With r²SCAN, initial state alone, we obtain for CsTaW6SbO24(NO2) (space group P1, #1) (element: O) a mean initial-state O 1s core-level binding energy of 527.15 eV and a largest initial-state O 1s core-level shift between any two sites of 7.15 eV.
With r²SCAN, initial state alone, we obtain for Ba6Fe4Ga2Si3O21 (space group P2, #3) (element: O) a mean initial-state O 1s core-level binding energy of 528.33 eV and a largest initial-state O 1s core-level shift between any two sites of 3.77 eV.
With r²SCAN, initial state alone, we obtain for HgTaO3 (space group P41212, #92) (element: O) a mean initial-state O 1s core-level binding energy of 526.75 eV and a largest initial-state O 1s core-level shift between any two sites of 0.28 eV.